formula & case & theory & remark & lowest-energy charge state over the entire Si$_{0.75}$Ge$_{0.25}$ bandgap [e] \\
\hline
interstitial O near the interface of SiO2 on Si0.75Ge0.25(001) strained to Si & 0.1 Å into the Si0.75Ge0.25 from interface 1, bonded to 2 Si at charge 0, bonded to 2 Si at charge -2 & r²SCAN & one site in one model; shallow levels aren't counted & 0.00 \\